DFT results

Rh<sub>4</sub>CuZnGa<sub>2</sub> [P4/mmm, No. 123], substitutional Pb on the Ga site (site 2 of 2), 1 out of 8; vdW-DF2 (remark: doubtful: it includes the strain energy of another functional's geometry); substitution energy E<sub>sub</sub> 1.70 eV